compound; system; functional; remark; result
parallel-plate capacitor of wurtzite-type AlN(0001) with both Pt(111) plates grounded; 8 cation planes thick, fcc Pt strained to fit the film, abrupt single-domain model, with 1/3 N removed and 1/3 O added for each outermost cation at its top interface, polarized away from the top interface; r2SCAN+rVV10; "not checked against measurements; an electrode reconstructed"; "polarization along the film normal for the mid-film geometry at zero electric field, with respect to the layered hexagonal structure 135.5 μC/cm2; D-field in the middle of the film 135.8 μC/cm2; mid-film ε_⊥ (vs. bulk clamped to the film's in-plane lattice) 0.0 %"
(0001)-oriented wurtzite Zn₀.₆₇Mg₀.₃₃O between short-circuited nickel-terminated NiAl(001) electrodes; monodomain layer 8 cation planes thick, lower-fraction cation ordered into zigzag chains, abrupt junctions, NiAl (CsCl prototype) strained to be commensurate with the layer; r2SCAN+rVV10; "not checked against measurements; a band edge is near the Fermi level in r2SCAN+rVV10, so carriers may spill into the film"; "polarization along the film normal for the mid-film geometry at zero electric field, with respect to the layered hexagonal structure 84.0 μC/cm2; D-field in the middle of the film 84.9 μC/cm2"
(0001)-oriented wurtzite-type Ga₀.₆₇Sc₀.₃₃N between Ti-terminated TiB₂(0001) electrodes at zero bias; 8 cation planes, zigzag-chain ordered alloy of the minority cation, AlB₂-type TiB₂ clamped to the film's in-plane lattice parameter, single-domain film; r2SCAN+rVV10; "not checked against measurements; the electrode is strained by up to 5.3%; an interface reacted"; "polarization along the film normal for the mid-film geometry at zero electric field, with respect to the layered hexagonal structure 118.1 μC/cm2; mid-film ε_⊥ (vs. bulk clamped to the film's in-plane lattice) 0.5 %"
a shorted capacitor of polar (Pca21) Hf0.5Zr0.5O2 (001) on Ti-ended TiN(111) and under Ta(110); 8 cation planes thick, ordered alloy, rock-salt TiN and bcc Ta strained to fit the film, abrupt single-domain model, polarization counted from cubic fluorite, polarized away from the top interface; r2SCAN+rVV10; "not checked against measurements; the film became distorted at an interface"; "zero-field P_z of the mid-film structure (cubic fluorite reference) 48.7 μC/cm2; D-field in the middle of the film 46.9 μC/cm2; mid-film ε_⊥ (vs. bulk clamped to the film's in-plane lattice) 0.2 %; bulk ⟨Δz⟩ (mean out-of-plane polar cation–anion offset) 0.29 Å"